dysprosium-doped ZrO2 in the polar Pca2_1 phase, Dy on 12.5% of cation sites with compensating V_O on 3.12% of O sites (stress-free, one quasi-random Zr28Dy4O62 cell) was studied in HSE06 on r2SCAN+rVV10 geometries (remark: not checked against measurements; a more distorted form of the stress-free polar phase is lower; 4f levels left out), where its computed bandgap energy (counting any defect levels) equals 5.0 eV.

Within LC-ωPBE-D3(BJ)/SMD//B3LYP-D4 with no outer waters, the aqueous conversion of [Pb(OH)2(H2O)2] (distorted seesaw, singlet) to [Pb(OH)2] (bent, singlet) (balanced by liquid water) (remark: not checked against measurements) is found to have a standard Gibbs energy change at 25 °C of -10.4 kJ/mol.